First-principles data

Mg at an Mo site in a-MoN, averaged over the different sites
functional: PBEsol on r²SCAN geometries
remark: not checked against measurements; a learned potential made the glass; other atoms move most in some hops; sites were chosen for an easy hop of the host's atom
barrier to hop into a neighbouring Mo vacancy: 0.43 eV

P at an Mo site in a-MoN, averaged over the different sites
functional: PBEsol on r²SCAN geometries
remark: not checked against measurements; a learned potential made the glass; some hops don't start from their lowest state; some hops end in hardly any well; sites were chosen for an easy hop of the host's atom
barrier to hop into a neighbouring Mo vacancy: 1.03 eV